* magnesium cadmium zinc telluride (MgCdZnTe3) (P3m1): PBEsol (remark: doubtful: it includes the strain energy of another functional's geometry) enthalpy of formation -0.5 eV/atom
* Ni2AgSn intermetallic (Fm-3m), uniaxially strained by +3% along [111]: PBEsol near-Fermi-level density of states (DOS, window half-width ≈ 0.2 eV) 0.556 states/eV per atom, mean carrier speed at the Fermi energy 6.205 10⁵ m/s, strain energy Es 6.832 meV atom⁻¹, uniaxial stress (tension positive) 4.869 GPa
* Pb7S4Se3 (R-3m): PBEsol atomic volume 27 Å³/atom
* 1T-hafnium disulfide (P-3m1), +2.25% shear, axes [1-100] and [11-20]: PET-OMAD-S+D3(BJ) (machine-learned potential) strain energy Es 1.819 meV atom⁻¹, shearing stress 1.292 GPa
* Al5NP3As (Cm): PET-OMat-S (machine-learned potential) isotropic shear modulus μ (Hill approximation) 47.68 GPa, Young's modulus (Voigt–Reuss–Hill average) 120.8 GPa
* BaZnAsF (P4/nmm), uniaxially strained by -0.8% along [100]: r²SCAN atomic volume 21 Å³/atom
* lead strontium hafnium oxide (PbSrHf2O6) (Fm-3m), cell parameters taken from PbSrTi2O6: LDA lowest zone-centre optic mode frequency (negative when imaginary) -258.0 cm⁻¹, orientationally averaged electronic relative permittivity εr,∞ 5.612, long-wavelength refractive index n∞ averaged over polarisation directions 2.369, refractive index difference ne − no 0.000
* W3MoO12 (P4mm): PBEsol (remark: doubtful) hole eff. mass (directional harmonic avg.) 1.639 m0